Calculated properties

3C-SiC (F-43m) with B on 6.25% of the C sites (3.0×10²¹ cm⁻³), periodic array of neutral dopants, at the undoped r2SCAN lattice, no spin-orbit coupling; HSE06 on r2SCAN geometries (remark: not checked against measurements); energy of the VBM above the Fermi level for the undoped host at the same hole concentration, assuming rigid bands: 0.271 eV; N(E$_{F}$) of the undoped host with rigid bands at the same hole concentration: 1.5e+22 per eV per cm³